Simulation summary

* the reaction AlH3Cl* → AlH2Cl* + H* on Al-terminated Al3Ta(110): rev-vdW-DF2 (remark: this method puts whole depositions too far uphill) reaction energy (each species adsorbed separately) 0.11 eV
* Rh(CH₂CHCH₂)₂(CH₂CHCH)* dissociation into Rh(CH₂CHCH₂)₂* and CH₂CHCH* on Rh(211): optB88-vdW//rev-vdW-DF2 (remark: this method puts whole depositions too far uphill) reaction energy (each species adsorbed separately) -0.53 eV
* hydroxylated m-HfO₂(1̄11) (2.3 terminal OH nm⁻², 2.3 bridging OH nm⁻²), reaction O-H* + GaEt3 → O-GaEt2* + C2H6 (first ligand exchange), periodic surface cell, 1.31 nm²: HSE06-D3(BJ)//r²SCAN+rVV10 (remark: r2SCAN+rVV10 missed its lab check on barriers; a higher saddle may lie on the way; includes a rearrangement after desorption; other bonds change too) overall barrier (largest rise from any state to a later one, desorption included) 0.81 eV
* α-cristobalite SiO₂(101) slab with single (Q3) silanols at a coverage of 4.9 nm⁻², C atom (bonded to 3 H and Al) of intact adsorbed AlMeCl2, adsorbed at a surface density of 0.61 × 10¹⁴ per cm²: r²SCAN ΔSCF on r²SCAN+rVV10 geometries (remark: not checked against measurements) core-level C 1s binding-energy shift (relative to C bonded to 3 H and Al in gaseous AlMeCl2) -1.37 eV, initial-state part of the C 1s shift (relative to C bonded to 3 H and Al in gaseous AlMeCl2) -0.85 eV, final-state (screening) part of the C 1s shift (relative to C bonded to 3 H and Al in gaseous AlMeCl2) -0.52 eV
* bare α-Al2O3(0001), surface Al atom (bonded to 3 O, and to C of the adsorbate; 0.5 Å above the adsorbate-free surface's top heavy atom) beside reacted ZnEt2 (split into C2H5Zn (on O) and C2H5 (on Al)), coverage 0.73 per nm²: r²SCAN on r²SCAN+rVV10 geometries (remark: other products may be lower) Bader charge of Al (ground state) 2.43 e, Bader charge of Al (with the core hole, counting its charge) 2.79 e
* gas-phase reaction BH2Br → BH2 + Br: CCSD(T)//PBE0-D3(BJ) (remark: not checked against measurements) bond dissociation enthalpy at 298 K 443.0 kJ/mol
* SiH₂Cl₂ on the bare InP(110) surface, coverage 0.68 per nm², reacted: split into SiH2Cl (on P) and Cl (on In), 1 Si-Cl bond opened: HSE06-D3//r²SCAN+rVV10 (remark: the same calculation in r2SCAN+rVV10 missed its lab check; other products may be lower) reactive adsorption energy from the gas (negative if exothermic) -1.57 eV
* single N-for-O substitution in amorphous-phase InGaZnO₄, O site, bond lengths before defect formation: 1.82 Å to Ga, 2.01 Å to Zn, 2.11 Å to In, εF at CBM, vs. ½N₂ and ½O₂: HISS (remark: a learned potential made the glass; not checked against measurements, and a related check on crystals missed; one site in one model) formation energy (charge +1) 5.91 eV, formation energy (charge -1) 3.25 eV
* product complex of the gas-phase abstraction TiCpCl3 + H → TiCpCl2 + HCl, in the doublet electronic state: PW6B95-D3(BJ)//ωB97X-D3(BJ) (remark: not checked against measurements) enthalpy at 298 K relative to the separated reactants -113.5 kJ/mol
* Cu (Fm-3m), cleavage through a sheet of Mg on Cu sites in the (111) plane, 4.52 Mg per nm² or 1 per 4 primitive cells of the plane, neutral cell, cut between atomic planes 2.06 Å apart: RPBE on rescaled r²SCAN geometries (remark: the same calculation in r2SCAN missed its lab check) change in the relaxed work of separation per Mg atom (its segregation energy from the crystal to the new surface, negative if it embrittles) -0.39 eV, relative change in the relaxed work of separation (from the pure crystal's) -11.9 %
* bond-breaking step that turns adsorbed Al(CH₃)₂Cl₂ into adsorbed Al(CH₃)₂Cl plus chlorine adatom on Al/Sc-terminated Al₃Sc(111): harmonic transition-state theory on optB88-vdW//rev-vdW-DF2 (remark: the same calculation in rev-vdW-DF2 missed its lab check on barriers) log10 of the forward rate constant in s⁻¹ (200 °C) 11.1, log10 of the forward rate constant in s⁻¹ (300 °C) 11.3, log10 of the forward rate constant in s⁻¹ (400 °C) 11.5, log10 of the backward rate constant in s⁻¹ (300 °C, per site at unit coverages) 8.9
* gas-phase oxidative addition Ir(MeCp) + CH3OH → IrH(CH3O)(MeCp): PBE0-D3(BJ)//ωB97X-D3(BJ) (remark: the same calculation in ωB97M-V missed its lab check on transition metals' reaction enthalpies; strong spin-orbit coupling is left out) reaction enthalpy at 298 K -270.6 kJ/mol
* Si, complex formed by a substitutional Au dopant and O at an interstitial site (Au_Si–Oᵢ), charge 0, spin 1/2, about Cs symmetry, nucleus: Si with 3 Si at 2.33 to 2.40 Å and 1 Au at 2.37 Å, 4.11 Å from the atom with the most spin: HSE (remark: the isotropic part lacks core polarization) principal ²⁹Si hyperfine value (smallest in size) 14.6 MHz, principal ²⁹Si hyperfine value (middle in size) 15.2 MHz, principal ²⁹Si hyperfine value (largest in size) 16.4 MHz
* Li+Sc co-substituted rocksalt ZnO (cation-site fractions: 25% Li, 25% Sc), fully relaxed, single Zn₂₄Li₁₂Sc₁₂O₄₈ SQS: r²SCAN+rVV10 (remark: not checked against measurements) lattice constant a 4.276 Å
* SiC (F4̄3m), Ge_C at the (110) APB, laterally displaced from the ideal structure, net charge 0 e (e > 0): r²SCAN (remark: not checked against measurements; the reference site may not be converged) segregation energy (on the site nearest the fault plane, negative if bound) -2.283 eV
* wurtzite GaN with La on 33.3% of the cation sites, (0001) film at +2% biaxial strain, one quasi-random Ga32La16N48 cell: r²SCAN+rVV10 effective coordination number of Ga 3.9, mean bond length of Ga 1.993 Å, effective coordination number of La 4.1, mean bond length of La 2.391 Å, effective coordination number of N 3.2, mean bond length of N 2.032 Å